First-principles data

According to DFT (PBEsol), the (110) NiPtCoFe3 surface (P4mm) (3.7 Å film) has a surface energy per unit area of 2.5 J/m2.
According to r2SCAN meta-GGA, the (100) surface of BaMnPF (P4/nmm) (5.9 Å film) has a surface energy per unit area of 0.8 J/m2.
At the PET-OMat-S (machine-learned potential) level, the (100) surface of Sr2CuGe2O7 (P-421m) (4.1 Å film) shows a surface energy per unit area of 0.8 J/m2.
According to HSE06 hybrid DFT, the (001) anticotunnite magnesium silicide surface (4.0 Å film) (remark: doubtful: it includes the strain energy of another functional's geometry) has a surface energy per unit area of 0.7 J/m2.
At the HISS level, the (010) surface of Nb3MoRu2 (Cmmm) (13.4 Å film) (remark: doubtful: it includes the strain energy of another functional's geometry) shows a surface energy per unit area of 2.7 J/m2.
According to r2SCAN meta-GGA, the (110) CuCa3N2O surface (P4/mmm) (9.8 Å film) has a surface energy per unit area of 0.7 J/m2.
At the r2SCAN meta-GGA level, the (11-20) PdBaP surface (P-6m2) (6.2 Å film) shows a surface energy per unit area of 0.9 J/m2.
At the HISS level, the (100) RhIrLaAs2 surface (P4/nmm) (4.3 Å film) (remark: doubtful: it includes the strain energy of another functional's geometry) shows a surface energy per unit area of 1.0 J/m2.
According to r2SCAN meta-GGA, the (010) RhScGe surface (Pnma) (8.2 Å film) has a surface energy per unit area of 1.9 J/m2.
According to HSE06 hybrid DFT, the (100) ZnRh2Nb surface (I4/mmm) (6.1 Å film) (remark: doubtful: it includes the strain energy of another functional's geometry) has a surface energy per unit area of 2.5 J/m2.
At the mBEEF level, the (010) In2TeMoO8 surface (Cmmm) (10.4 Å film) (remark: doubtful: it includes the strain energy of another functional's geometry) shows a surface energy per unit area of 0.4 J/m2.
According to r2SCAN meta-GGA, the (100) ordered CdS0.5Se0.5 surface (Pmmn) (9.7 Å film) has a surface energy per unit area of 0.7 J/m2.